First-principles data

[DFT-LDA] zinc-blende cadmium sulfide (space group #216), at 4 GPa: hole mass (harmonic mean over directions) = 0.287 m_e; vs expt.: CdS (wurtzite, P63mc) at ambient pressure: hole mass = 0.8 m_e
[DFT (PBEsol)] rhombohedral SrAl2ZrO6 (space group #155) (remark: doubtful): hole mass (harmonic mean over directions) = 1.915 m_e
[DFT (PBE)] BiGaO3 (space group I4/mcm) (remark: doubtful): hole mass (harmonic mean over directions) = 1.516 m_e
[r²SCAN+rVV10] trigonal InGa3Se3S (space group #156), +2% biaxial strain in the (0001) plane: hole mass (harmonic mean over directions) = 0.287 m_e, energy relative to the unstrained cell = 6.918 meV/atom, mean in-plane stress, positive in tension = 2.153 GPa
[GLLB-SC] CdZn3S4 (space group P3m1), +6.75% shear strain between [0001] and [11-20]: hole mass (harmonic mean over directions) = 0.697 m_e
[DFT (PBE)] MgB2ZrO6 (space group R-3): hole mass (harmonic mean over directions) = 2.250 m_e
[optB86b-vdW] tetragonal hafnium germanate (HfGeO4) (space group #109): hole mass (harmonic mean over directions) = 1.780 m_e
[DFT (PBEsol)] Ga3AlSb4 (space group Cm) (remark: doubtful: the gap is so narrow that the bands may be inverted): hole mass (harmonic mean over directions) = 0.045 m_e
[DFT (PBE)] trigonal LaScS3 (space group #156): hole mass (harmonic mean over directions) = 0.482 m_e
[DFT (PBEsol)] rhombohedral Sc2InGaO6 (space group #146) (remark: doubtful): hole mass (harmonic mean over directions) = 1.978 m_e
[AM05] WMoO6 (space group P4cc), +0.75% uniaxial strain along [001] (remark: doubtful): hole mass (harmonic mean over directions) = 1.786 m_e
[LAK] orthorhombic BaSrZrTiO6 (space group #25), -0.8% uniaxial strain along [001]: hole mass (harmonic mean over directions) = 1.383 m_e
[revPBE] BaBF4I (space group F-43m) (remark: doubtful): hole mass (harmonic mean over directions) = 5.314 m_e
[DFT (PBEsol)] tetragonal InPS4 (space group #82): hole mass (harmonic mean over directions) = 0.783 m_e
[GFN1-xTB (tight binding)] monoclinic Mo4SSe7 (space group #6), +3% biaxial strain in the (001) plane (remark: doubtful: it relaxed to a cell whose proportions differ from the given one's by over 8%): hole mass (harmonic mean over directions) = 1.277 m_e, energy relative to the unstrained cell = 16.95 meV/atom, mean in-plane stress, positive in tension = 4.319 GPa
[LDA (VWN)] InAlN2 (space group P3m1): hole mass (harmonic mean over directions) = 0.384 m_e
[r2SCAN meta-GGA] orthorhombic SnSO5 (space group #62) (remark: doubtful): hole mass (harmonic mean over directions) = 1.629 m_e
[GLLB-SC] rutile hafnium oxide, +2% uniaxial strain along [110]: hole mass (harmonic mean over directions) = 2.259 m_e
[r²SCAN+D3(BJ)] orthorhombic CuSn3O4 (space group #42): hole mass (harmonic mean over directions) = 1.178 m_e, largest spin moment on one atom = 0.569 μB
[DFT (PBEsol)] monoclinic Ce3ZrO8 (space group #15), +3.6% biaxial strain in the (010) plane, other dimensions held (remark: doubtful): hole mass (harmonic mean over directions) = 4.862 m_e
[revTPSS] GeBr4 (space group P21/c), at 1 GPa (remark: doubtful): hole mass (harmonic mean over directions) = 1.922 m_e
[DFT (PBEsol)] B-tantalum pentoxide, +0.75% biaxial strain in the (010) plane: hole mass (harmonic mean over directions) = 3.154 m_e, energy relative to the unstrained cell = 0.882 meV/atom, mean in-plane stress, positive in tension = 1.993 GPa
[DFT (PBE)] RbNaGeAs2 (space group Ima2) (remark: doubtful): hole mass (harmonic mean over directions) = 1.799 m_e
[RPBE] orthorhombic Tl6TaNbO8 (space group #38): hole mass (harmonic mean over directions) = 0.777 m_e